r²SCAN+rVV10 gives monoclinic Al2TeSe2 [No. 9] a net spin moment of 0.00 μB/atom.

r²SCAN predicts that hexagonal CsCaCO3F [No. 189] has a bulk elastic modulus of 54 GPa.

r²SCAN with the coupling to phonons predicts that orthorhombic La5Zn2O2 (lanthanum zinc oxide) [No. 46] has a Sommerfeld coefficient γ (r2SCAN, SOC-corrected where applicable) of 18.40 mJ/(mol K²).

r²SCAN predicts that cubic K2Pb2O3 (potassium lead oxide) [No. 199] has an ε_elec from r2SCAN of 4.68.